Calculated properties

Q: What does DFT-PBEsol give for Ni_{Rh} (site 3 of 3) in Y4Rh3Pd (space group P4/mmm) (1 in 12)?
A: The DOS near E_F (about ±0.4 eV) is 0.530 states/eV per atom.

Task: estimate the HSE12 result for the (110) face of Cu2HgGeSe2Te2 (space group Fmm2) (6.0 Å film) (remark: doubtful: it includes the strain energy of another functional's geometry).
Answer: γ_surf 0.44 J/m^2

Task: estimate the r2SCAN+SOC result for the (110) face of Ta3V2C5 (space group I4/mmm) (8.7 Å film).
Answer: work function 3.74 eV

Task: estimate the DFT (LDA) result for La_{Mg}^{×} (site 2 of 2) in Mg2La (space group P6_3/mmc) (36-atom cell).
Answer: DOS near E_F (about ±0.4 eV) 1.083 states/eV per atom

Q: What does DFT-HSE06 give for V_{Rh}^{×} in La2Rh3Ge (space group P6_3/mmc) (36-atom cell)?
A: The DOS near E_F (about ±0.4 eV) is 0.522 states/eV per atom.

Task: estimate the DFT-HSE06 result for V_{Zr}^{×} (12-fold site) in Zr8N2O (space group C2/m) (33-atom cell).
Answer: DOS near E_F (about ±0.4 eV) 0.448 states/eV per atom

Experimentally, BaO (Fm-3m) has an ionisation energy of 5 eV (photoemission threshold).
Task: estimate the r2SCAN+rVV10 result for the (11-20) face of NiAs-type barium oxide (space group P6_3/mmc) (15.0 Å film).
Answer: valence band maximum below the vacuum level 2.17 eV

Q: What does DFT-HSE06 give for Sn_{As} in Sc5As4S (space group I4/m) (1 in 16)?
A: The ΔE_sub is 2.48 eV.

Q: What does DFT-PBEsol give for the (11-20) surface of Pt2AgB (space group R3m) (4.5 Å film)?
A: The γ_surf is 1.54 J/m^2.

Q: What does BLYP give for SnGe3Si10 (space group R3m)?
A: The DOS near E_F (about ±0.4 eV) is 0.088 states/eV per atom.

Task: estimate the DFT-HSE06 result for the (100) face of Ge9C (space group Imm2) (5.8 Å film).
Answer: computed electronic band gap 0.00 eV

Task: estimate the PET-OMAD-S (machine-learned potential) result for Hf4ZrC2N3 (space group C2/m).
Answer: volume per atom 11.8 A^3/atom

Q: What does HISS give for the (11-20) face of BaIrNiCu (space group R3m) (4.2 Å film)?
A: The computed electronic band gap is 0.00 eV.

Q: What does DFT-HSE06 give for V_{Ag}^{×} (next to 3 Ag and 9 Au) in PdAu7Ag4 (space group P-1) (24-atom cell)?
A: The DOS near E_F (about ±0.4 eV) is 0.238 states/eV per atom.

Task: estimate the PET-OMat-S (machine-learned potential) result for the (001) face of Zr2Ti2C3 (space group C2/m) (15.8 Å film).
Answer: γ_surf 1.65 J/m^2

Task: estimate the DFT-HSE06 result for B_{P}^{×} in B4P2AsSb (space group P-4m2) (32-atom cell).
Answer: computed largest energy gap near the Fermi level 0.664 eV and computed energy of the lowest unoccupied state relative to the highest occupied state 0.000 eV

Task: estimate the r2SCAN+SOC result for the (10-10) face of Y4PdZn2Al (space group R-3m) (5.7 Å film) (remark: doubtful: it includes the strain energy of another functional's geometry).
Answer: γ_surf 1.25 J/m^2

Task: estimate the PET-OMat-S (machine-learned potential) result for TaNb3Ni16Al4 (space group P-43m).
Answer: volume per atom 12.4 A^3/atom

Q: What does WC give for the (100) surface of BaGa2Ge2 (space group I4/mmm) (17.8 Å film)?
A: The computed electronic band gap is 0.00 eV.

Task: estimate the r2SCAN+SOC result for the (010) face of Zr2AlSi2 (space group C2/c) (5.2 Å film).
Answer: computed electronic band gap 0.00 eV

Q: What does MACE-MPA-0 (machine-learned potential) give for V_{Si}^{×} in CoTi2Si2 (space group P4/mbm) (30-atom cell, from the pure elements)?
A: The E_form is 3.04 eV.

Task: estimate the DFT-HSE06 result for Rb2CuAuCl6 (space group I4/mmm).
Answer: volume per atom 28.6 A^3/atom

Q: What does DFT-HSE06 give for Hf_{La} (site 2 of 2) in La6RuIr2Rh (space group R3) (1 in 18)?
A: The ΔE_sub is 0.50 eV.

Q: What does DFT-HSE06 give for the (100) surface of Ir3Zn (space group I4/mmm) (9.6 Å film)?
A: The work function is 5.36 eV.

Q: What does AM05 give for W4AlIn3O16 (space group P-1)?
A: The computed electronic band gap is 0.00 eV.

Q: What does DFT-r2SCAN give for the (010) face of Y4AlCl5 (space group C2/m) (7.5 Å film)?
A: The electron affinity (EA) is 2.78 eV.

Q: What does DFT-HSE06 give for the (111) face of Cs2PoAt6 (space group Fm-3m) (20.7 Å film)?
A: The γ_surf is 0.04 J/m^2.

Task: estimate the DFT-r2SCAN result for Si_{Ge} in YNi2GeP (space group I4mm) (1 in 5).
Answer: DOS near E_F (about ±0.4 eV) 0.483 states/eV per atom

Q: What does DFT-r2SCAN give for the (100) surface of Ti3Au4Al (space group I4/mmm) (6.6 Å film) (remark: doubtful)?
A: The work function is 4.21 eV.

Q: What does MS-PBEl give for the (100) face of TiSiC2 (space group P-4m2) (14.3 Å film)?
A: The valence band maximum below the vacuum level is 4.20 eV.

Task: estimate the DFT-HSE06 result for O substituting for F (5-fold site) in Fr4TlF5 (space group I4) (1 in 15).
Answer: cell length a 9.602 Å, lattice constant c 6.236 Å, average distance from the dopant site to its nearest neighbor 2.124 Å and relative change in volume per atom 0.022 %

Q: What does DFT-PBEsol give for TaNb5Mo6 (space group Immm)?
A: The ΔE_f is -0.14 eV/atom.